Formula & Symmetry & Case & Method & Remark & Result & experiment \\
\hline
Sb & Pm$\bar{3}$m & P21/m before relaxation & PBEsol+D3(BJ) & doubtful & density of electronic states g(E) within roughly 0.4 eV on either side of the Fermi level 0.525 states/eV per atom; energy per atom referenced to the Pm$\bar{3}$m structure -13.48 meV atom⁻¹ & - \\
W$_{3}$NbSe$_{8}$ & P$\bar{6}$m2 & - & PBE+D3(BJ) & - & density of electronic states g(E) within roughly 0.4 eV on either side of the Fermi level 0.219 states/eV per atom & - \\
InFe$_{2}$O$_{4}$ & R$\bar{3}$m & NM calculation & DFT (PBE) & - & density of electronic states g(E) within roughly 0.4 eV on either side of the Fermi level 0.863 states/eV per atom & - \\
ScTaInC & P3m1 & P3m1 order with 17% unlike pairs & RPBE & - & density of electronic states g(E) within roughly 0.4 eV on either side of the Fermi level 0.363 states/eV per atom & - \\
Pb$_{5}$Ge$_{11}$ & P3m1 & (0001) in-plane biaxial strain of +1% & DFT (r2SCAN) & doubtful: the k-mesh, or the interpolation on it, may be too coarse & density of electronic states g(E) within roughly 0.4 eV on either side of the Fermi level 0.164 states/eV per atom & - \\
HfCo6Ge6 & P6/mmm & +1.2% biaxial strain in the (0001) plane & DFT (PBEsol) & - & density of electronic states g(E) within roughly 0.4 eV on either side of the Fermi level 0.716 states/eV per atom; strain energy per atom 3.927 meV atom⁻¹; mean biaxial stress (tension positive) 4.119 GPa & - \\
Ni$_{2}$FeMn & P4/mmm & biaxially strained by -3% in the (001) plane, cell otherwise fixed & DFT (r2SCAN) & - & density of electronic states g(E) within roughly 0.4 eV on either side of the Fermi level 0.614 states/eV per atom; maximum atom-resolved spin moment 3.224 μ_B & - \\
Ir$_{2}$RuWO$_{8}$ & Cmmm & (100) in-plane biaxial strain of -1% & DFT (PBE) & - & density of electronic states g(E) within roughly 0.4 eV on either side of the Fermi level 0.398 states/eV per atom; strain energy per atom 4.533 meV atom⁻¹; mean biaxial stress (tension positive) -6.152 GPa & - \\
W$_{2}$RbO$_{6}$ & Fd$\bar{3}$m & - & revPBE & doubtful: the average over energy may be far from the value at the Fermi level itself, and can even change the other way & density of electronic states g(E) within roughly 0.4 eV on either side of the Fermi level 0.500 states/eV per atom & - \\
Ga$_{6}$Co$_{6}$Mg & P6/mmm & - & DFT (PBE) & - & density of electronic states g(E) within roughly 0.4 eV on either side of the Fermi level 0.947 states/eV per atom; degree of spin polarisation around E$_{F}$ -49.00 %; maximum atom-resolved spin moment 0.554 μ_B & - \\
TiPtSi2 & Pm & - & DFT (PBE) & - & density of electronic states g(E) within roughly 0.4 eV on either side of the Fermi level 0.591 states/eV per atom & - \\
MoC & P63/mmc & - & SCAN & - & density of electronic states g(E) within roughly 0.4 eV on either side of the Fermi level 0.351 states/eV per atom & - \\
TiW$_{2}$HfO$_{8}$ & Pmmm & - & DFT (r2SCAN) & - & density of electronic states g(E) within roughly 0.4 eV on either side of the Fermi level 0.573 states/eV per atom & - \\
CoNiSi4 & C2/m & +3% uniaxial strain along [001] & DFT (LDA) & - & density of electronic states g(E) within roughly 0.4 eV on either side of the Fermi level 0.208 states/eV per atom & - \\
Ta$_{6}$CP$_{5}$ & P2/m & - & DFT (PBE) & - & density of electronic states g(E) within roughly 0.4 eV on either side of the Fermi level 0.536 states/eV per atom & - \\
NbTiSi$_{4}$ & P2$_{1}$/m & - & DFT (r2SCAN) & - & density of electronic states g(E) within roughly 0.4 eV on either side of the Fermi level 0.392 states/eV per atom & - \\
MnO & I$\bar{4}$m2 & (001) in-plane biaxial strain of +1.5% & DFT (LDA) & doubtful: the average over energy may be far from the value at the Fermi level itself, and can even change the other way & density of electronic states g(E) within roughly 0.4 eV on either side of the Fermi level 0.097 states/eV per atom & - \\
Ru$_{3}$TiO$_{8}$ & C2/m & -3% strain along [001], no Poisson relaxation & DFT (r2SCAN) & - & density of electronic states g(E) within roughly 0.4 eV on either side of the Fermi level 0.603 states/eV per atom; strain energy per atom 9.885 meV atom⁻¹; σ (uniaxial, tension positive) -9.500 GPa & - \\
Bi$_{3}$Ba$_{5}$ & P6$_{3}$/mcm & - & revPBE+D3(BJ) & doubtful & density of electronic states g(E) within roughly 0.4 eV on either side of the Fermi level 0.438 states/eV per atom & - \\
IrRu$_{3}$O$_{8}$ & Cmmm & (010) in-plane biaxial strain of -1% & DFT (PBEsol) & - & density of electronic states g(E) within roughly 0.4 eV on either side of the Fermi level 0.551 states/eV per atom & - \\
W$_{6}$BaO$_{18}$ & P6mm & - & DFT (PBE) & - & density of electronic states g(E) within roughly 0.4 eV on either side of the Fermi level 0.154 states/eV per atom & - \\
MoW$_{2}$NbSe$_{8}$ & Pmm2 & uniaxial strain ε = -3% along [001] & DFT (LDA) & doubtful & density of electronic states g(E) within roughly 0.4 eV on either side of the Fermi level 0.274 states/eV per atom & - \\
RuIr2NbO8 & Cmm2 & - & optB88-vdW & - & density of electronic states g(E) within roughly 0.4 eV on either side of the Fermi level 0.418 states/eV per atom & - \\
Nb4S6SeTe & P3m1 & on the lattice of Mo4S6SeTe & PBE+D3(BJ) & doubtful & density of electronic states g(E) within roughly 0.4 eV on either side of the Fermi level 0.722 states/eV per atom & - \\
Sb$_{2}$Ba$_{2}$CuO$_{6}$ & I4/mmm & - & DFT (r2SCAN) & - & density of electronic states g(E) within roughly 0.4 eV on either side of the Fermi level 0.126 states/eV per atom & - \\
NbTi3O8 & C222 & - & DFT (r2SCAN) & doubtful & density of electronic states g(E) within roughly 0.4 eV on either side of the Fermi level 0.325 states/eV per atom & - \\
PdCo & Fd$\bar{3}$m & - & DFT (PBE) & - & density of electronic states g(E) within roughly 0.4 eV on either side of the Fermi level 1.238 states/eV per atom; degree of spin polarisation around E$_{F}$ -72.25 %; maximum atom-resolved spin moment 1.901 μ_B; configurational energy (R$\bar{3}$m ordering taken as zero) 2.321 meV atom⁻¹ & PdCo (phase not stated): ordered moment = 2 μB (for Co, neutron diffraction) \\
Ti$_{3}$ZrSi$_{4}$ & P2$_{1}$/m & uniaxial strain ε = +0.75% along [010] & DFT (PBE) & doubtful: the average over energy may be far from the value at the Fermi level itself, and can even change the other way & density of electronic states g(E) within roughly 0.4 eV on either side of the Fermi level 0.402 states/eV per atom & - \\
NiFeO$_{2}$ & C2/m & biaxially strained by +2% in the (100) plane, cell otherwise fixed & DFT (PBE) & doubtful & density of electronic states g(E) within roughly 0.4 eV on either side of the Fermi level 0.737 states/eV per atom & - \\
spinel V$_{2}$LiO$_{4}$ & - & - & RPBE & - & density of electronic states g(E) within roughly 0.4 eV on either side of the Fermi level 0.580 states/eV per atom; degree of spin polarisation around E$_{F}$ 79.88 %; maximum atom-resolved spin moment 1.327 μ_B & - \\
NbVHf$_{2}$O$_{8}$ & Pmm2 & - & DFT (PBE) & - & density of electronic states g(E) within roughly 0.4 eV on either side of the Fermi level 0.228 states/eV per atom; degree of spin polarisation around E$_{F}$ 69.38 %; maximum atom-resolved spin moment 1.685 μ_B & - \\
BaLaC12 & P4/mmm & - & optB88-vdW & - & density of electronic states g(E) within roughly 0.4 eV on either side of the Fermi level 0.621 states/eV per atom & - \\